HSE03 run on ZrSiTe (#129) finished: computed band gap = 0.00 eV